DFT results

r2SCAN run on Tb₂Co₂Al (Immm, no. 71) (remark: 4f moments left out) finished: normalized volume derivative of the magnetic moment, (V/M)(dM/dV) = 3.42, K = 79.6 GPa
r2SCAN run on Ba₆Ir₂Au (P3̄1m, no. 162) finished: V/N = 43.7 Å³/atom
r2SCAN run on CdGeO₃ (C2/c, no. 15) finished: CBM effective mass = 0.29 m_0
r2SCAN run on Pt3Cu4Zn (Immm) finished: N(EF) including spin-orbit coupling = 0.31 per eV per atom, cohesive energy per atom with spin-orbit coupling (SOC) = 4.31 eV atom⁻¹